Computed values

| crystal | system | theory | remark | electronic reaction energy [eV] | reaction free energy with each gas at 1 bar (200 °C) [eV] | reaction free energy with each gas at 1 bar (300 °C) [eV] | reaction free energy with each gas at 1 bar (400 °C) [eV] |
|---|---|---|---|---|---|---|---|
| reaction Ru(cymene)(chd)(g) + 7 HCOOH(g) → Ru(s) + 14 CO(g) + 9 CH4(g) | chd: 1,3-cyclohexadiene, cymene: p-cymene | r²SCAN+rVV10//rev-vdW-DF2 | this method missed its lab check, putting depositions too far uphill | 9.35 | -2.99 | -5.27 | -7.52 |
| reaction Rh(acac)(CO)2(g) + 27/2 O3(g) → Rh(s) + 7 CO2(g) + 27/2 O2(g) + 7/2 H2O(g) | acac: acetylacetonate | rev-vdW-DF2 | this method missed its lab check, putting depositions too far uphill | -46.31 | -52.42 | -53.73 | -55.01 |
| the reaction Ir(EtCp)(cod)(g) + 67/4 O2(g) → Ir(s) + 15 CO2(g) + 7 H2(g) + 7/2 H2O(g) | cod: 1,5-cyclooctadiene | rev-vdW-DF2 | this method missed its lab check, putting depositions too far uphill | -66.89 | -72.28 | -73.22 | -74.19 |
| reaction Ni(CH2CHCH2)Cp(g) + SiH4(g) → NiSi(s) + 8/5 CpH(g) + 11/5 H2(g) | - | r²SCAN+rVV10//rev-vdW-DF2 | this method missed its lab check, putting depositions too far uphill | -1.24 | -2.33 | -2.53 | -2.74 |
| reaction MoCl4(g) + CH3OH(g) → Mo(s) + CO(g) + 4 HCl(g) | - | RPBE//rev-vdW-DF2 | this method missed its lab check, putting depositions too far uphill | 2.12 | -0.07 | -0.44 | -0.81 |
| the reaction 28 TiAl(s) + Al(C2H5)3(g) → 29/2 TiAl2(s) + 15/2 TiH2(s) + 6 TiC(s) | - | RPBE//rev-vdW-DF2 | this method missed its lab check, putting depositions too far uphill | -11.81 | -10.41 | -9.89 | -9.38 |
| the reaction Ni(Me-amd)2(g) + 2 SiH3N(CH3)2(g) → NiSi2(s) + 2 CH3NC(CH3)NCH2(g) + 2 CH3NCH2(g) + 5 H2(g) | Me-amd: N,N'-dimethylacetamidinate | RPBE//rev-vdW-DF2 | this method missed its lab check, putting depositions too far uphill | 2.90 | -1.56 | -2.32 | -3.09 |
| reaction 2 TaBr5(g) + 13/3 [Al(CH3)2Cl]2(g) → Ta2Al(s) + 13/3 Al(CH3)Cl2(g) + 10/3 AlBr3(g) + 13 CH3(g) | - | rev-vdW-DF2 | this method missed its lab check, putting depositions too far uphill | 26.80 | 15.07 | 12.94 | 10.85 |